InGaZnO4 (IGZO) (P2/m), Re_{Ga} defect, Ga and Zn ordered in rows, charge +3, spin 1/2, about Cs symmetry, nucleus: In with 6 O at 2.11 to 2.36 Å, 3.72 Å from the atom with the most spin, mean of 2 alike
functional: PBEsol on HSE06 geometries
remark: the isotropic part lacks core polarization
isotropic ¹¹⁵In hyperfine coupling a: 45.9 MHz
axial ¹¹⁵In hyperfine coupling b (A∥ = a + 2b): 1.64 MHz

bixbyite indium oxide (Ia-3), N_{i} defect, charge 0, spin 1/2, about C1 symmetry, nucleus: In with 6 O at 2.12 to 2.34 Å and 1 N at 2.13 Å, 2.13 Å from the atom with the most spin
functional: HSE06
remark: the isotropic part lacks core polarization
isotropic ¹¹⁵In hyperfine coupling a: -85.7 MHz
axial ¹¹⁵In hyperfine coupling b (A∥ = a + 2b): -1.59 MHz

InP (indium phosphide), nearest-neighbor V_{In}–V_{P} pair, charge -1, spin 1/2, about C3v symmetry, nucleus: In with 4 P at 2.55 to 2.58 Å, 4.06 Å from the atom with the most spin, mean of 3 alike
functional: DD-PBE0 on HSE06 geometries
remark: this charge is never the stable one; the isotropic part lacks core polarization
isotropic ¹¹⁵In hyperfine coupling a: 52.5 MHz
axial ¹¹⁵In hyperfine coupling b (A∥ = a + 2b): 3.57 MHz